Calculated properties

PET-OMat-S (machine-learned potential) gives Mo substituting for Cd in Cu2CdSnTe4 (space group I-42m) (1 in 4) a substitution energy of 2.38 eV.
PBEsol gives the (10-10) Nb3Ti3GeSi2 surface (space group P-62m) (11.8 Å thick layer) a work function of 4.24 eV.
PBEsol gives BiSn2Ga (space group I-42d) a density of states within about 0.4 eV of the Fermi level of 0.180 states/eV per atom, a shear modulus (Hill average) of 18.21 GPa, a Young's modulus (Hill average) of 47.59 GPa, an elastic constant C11 of 57.68 GPa, an elastic constant C12 of 32.70 GPa and an elastic constant C13 of 32.46 GPa.
PET-OMat-S (machine-learned potential) gives SnSi2Ge3 (space group Pm) a shear modulus (Hill average) of 40.99 GPa, a Young's modulus (Hill average) of 100.0 GPa, a Poisson's ratio (Hill average) of 0.220 and a Vickers hardness (empirical estimate) of 6.190 GPa.
rev-vdW-DF2 gives the (0 0 1) RhV4 surface (space group C2/m) (7.9 Å thick layer) a work function of 4.08 eV.
SOGGA predicts that a slab cut parallel to the (110) plane of barium vanadium trisulfide (ca. 11 Å thick, outermost sulfur exchanged for tellurium) has a calculated band gap of 0.00 eV.
r²SCAN gives a Va_Ag^{×} center (next to 8 Ag and 6 Ti) in Ag4Ti3 (space group I4/mmm) (supercell of 35 atoms) a mean outward shift of the defect site's first shell of neighbours of -0.060 Å and a largest shift of a host atom of 0.200 Å.
r²SCAN+SOC predicts that the (0 0 1) BiIrTe surface (space group P2_13) (13.0 Å thick layer) (remark: doubtful: it includes the strain energy of another functional's geometry) has a surface energy of 0.88 J/m².
r²SCAN gives a slab cut parallel to the (100) plane of iridium monoboride (roughly 8 angstroms thick) a work function of 5.16 eV.
PBEsol+SOC gives the (0 0 1) Co2Mn3 surface (space group C2/c) (5.8 Å thick layer) (remark: doubtful) a surface energy of 3.71 J/m².
PBEsol predicts that SnCa2Sr4GeTe8 (space group C2/m) (remark: doubtful) has a mean electron effective mass of 0.39 electron masses.
HSE06 predicts that the (1 1 0) GaIn4Ti5 surface (space group P4/mmm) (4.1 Å thick layer) has a work function of 4.29 eV.
r²SCAN predicts that Fe2WV (space group P4/mmm) (remark: doubtful: it includes the strain energy of another functional's geometry) has a formation energy of 0.20 eV per atom.
HSE06 predicts that the (100) surface of NbIr (space group Pmma) (13.7 Å film) has a density of states within about 0.2 eV of the Fermi level of 0.482 states/eV per atom.
PBEsol gives the (1 0 1) AlFe5Si4 surface (space group P4/mmm) (8.1 Å thick layer) a surface energy of 3.19 J/m².
r²SCAN gives Al2In2TiHf3 (space group I4mm) a bulk modulus of 111 GPa.